Calculated properties

SrHgSi in P6_3/mmc, hexagonal
functional: PET-OMat-S (machine-learned potential)
average volume per atom: 26.8 Å³/atom

LaCuO2 in C2/m
functional: PBEsol
Debye characteristic temperature from elastic data: 286.4 K

Mn2FeCoAl8 in I4/mmm, tetragonal
functional: HSE06
remark: doubtful
formation energy: -0.03 eV atom⁻¹

HfZr2PbO8 in I-42m, tetragonal, pressurized to 10 GPa
functional: r²SCAN
average volume per atom: 11.1 Å³/atom